Calculated properties

Calculations on Ti4Pd15Au (P4/mmm, no. 123) with r²SCAN, from the optical spectrum yield a free-carrier plasma energy of 3.26 eV. Calculations on Hf5Rh2In4 (Pbam) with r²SCAN, from the optical spectrum yield a free-carrier plasma energy of 2.73 eV. Calculations on Mg2Pd5Sn (Pbam, no. 55) with r²SCAN, from the optical spectrum yield a free-carrier plasma energy of 3.72 eV. Calculations on MnIr5 (P2/m, no. 10) with r²SCAN, from the optical spectrum yield a free-carrier plasma energy of 5.64 eV. Calculations on Y2Te (I4/mmm, no. 139) with r²SCAN+rVV10, from the optical spectrum yield a free-carrier plasma energy of 3.01 eV. With PBEsol, from the optical spectrum, we obtain for HfTi4Bi4 (I4/m, no. 87) (wavelength: 555, thickness: 200) a free-carrier plasma energy of 2.32 eV. Calculations on In2As2Te5 (P-3m1, no. 164) with r²SCAN, from the optical spectrum yield a free-carrier plasma energy of 3.47 eV. With r²SCAN+rVV10, from the optical spectrum, we obtain for LiSn2Te3 (Immm) a free-carrier plasma energy of 3.83 eV. With r²SCAN, from the optical spectrum, we obtain for Nb3W2Mo4 (P-3m1, no. 164) a free-carrier plasma energy of 6.92 eV. Calculations on Sr3Ni4In4 (I-43m) with r²SCAN, from the optical spectrum yield a free-carrier plasma energy of 2.65 eV. With r²SCAN, from the optical spectrum, we obtain for Y2AsTe (R-3m, no. 166) a free-carrier plasma energy of 4.00 eV. With r²SCAN, from the optical spectrum, we obtain for Mn6Fe7 (R-3m, no. 166) a free-carrier plasma energy of 2.00 eV. Calculations on Fe4Ir (I4/m, no. 87) with r²SCAN+rVV10, from the optical spectrum yield a free-carrier plasma energy of 4.77 eV. Calculations on LiPtGe (Pnma) with r²SCAN, from the optical spectrum yield a free-carrier plasma energy of 5.01 eV. Calculations on Ta5W11 (Pm) (wavelength: 633, thickness: 10) with PBEsol, from the optical spectrum yield a free-carrier plasma energy of 6.75 eV. Calculations on Co4Be3B (P4/mmm) with r²SCAN, from the optical spectrum yield a free-carrier plasma energy of 5.88 eV.